First-principles data

DFT (PBEsol) gives NiAgGa₄ (#123) (-1% strain applied along the [001] axis) a cell volume per atom of 16.6 Å3/atom.
r2SCAN+D3(BJ) predicts that TaW3S5Se3 (Cm) (+2% biaxial strain in the (100) plane) has a theoretical band gap Eg of 0.00 eV.
DFT (LDA) predicts that Sn₄CGe₃ (#156) (remark: doubtful: it includes the strain energy of another functional's geometry) has an E_f of 0.45 eV/atom.
DFT (LDA) predicts that RuF₂Cl₂ (#65) (remark: not the ground state) has a net magnetization of 0.37 Bohr magnetons per atom.
PET-MAD-S 1.6 (machine-learned potential) gives Pb2CdBeSe4 (P3m1) (remark: without LO-TO splitting) a highest-frequency Γ mode without LO–TO splitting of 450 cm^-1.
TASK gives C2H3HgClN (P21/m) a 589 nm reflectivity of 3.635 %, a refractive index n (λ = 589 nm) of 1.464, an extinction coefficient k at 589 nm of 0.073, a refractive index n (λ = 193 nm) of 1.664 and an extinction coefficient k at 193 nm of 0.633.
GW (G₀W₀@r2SCAN) predicts that a two-dimensional crystal of ordered SnSe₀.₇₅Te₀.₂₅ (+2.25% equibiaxial in-plane strain) has a theoretical band gap Eg of 2.32 eV.
hybrid DFT (HSE06) gives La3LuSc2O9 (P3m1) (-1% biaxial strain in the (0001) plane) a CBM effective mass of 1.58 m_0.
DFT (PBEsol) gives SiO2 (I41/amd) a lowest q = 0 optical phonon frequency ν_opt (minus sign if imaginary) of -29.05 cm^-1, a mean electronic dielectric constant ε∞ of 1.890, a long-wavelength index of refraction (isotropic average) of 1.375 and an extraordinary minus ordinary refractive index of -0.003. In the lab, SiO2 (amorphous) shows an electronic permittivity of 2.098 (extrapolated from visible refractive index, refractive index dispersion) and a refractive index of 1.46 (glass). In the lab, SiO2 (quartz, P3121) shows a size of the birefringence of 0.009 (amethyst quartz).
PET-OMat-S+D3(BJ) (machine-learned potential) gives Y₂InGaAl₃P₇ (#8) a cell volume per atom of 23.4 Å3/atom.
DFT (LDA) predicts that Sc₄Ag₂CuAl (#166) has a theoretical band gap Eg of 0.00 eV.
optB88-vdW gives Hf3Pt2FeAl3 (P-62m) a spin polarization P close to the Fermi level of 0.24 % and a maximum local spin moment of 0.930 μ_B.
DFT (PBEsol) gives TiIrSi (#189) an average DOS within approximately ±0.2 eV of the Fermi level of 0.682 states/eV per atom.
HISS predicts that CaPb2S3 (P-3m1) has a stiffness matrix element C13 of 44.46 GPa, a stiffness matrix element C33 of 99.07 GPa, a stiffness matrix element C44 of 48.17 GPa, a ν_VRH of 0.255, a longitudinal sound velocity vl (polycrystalline) of 4.268 km s⁻¹ and a vt (polycrystal) of 2.449 km s⁻¹.
PET-OMat-S (machine-learned potential) gives MnPtPd2 (P4/mmm) an E_f of -0.30 eV/atom.
DFT (r2SCAN) predicts that NbRe2S3Se3 (P3m1) (remark: doubtful: it includes the strain energy of another functional's geometry) has an E_f of -0.51 eV/atom.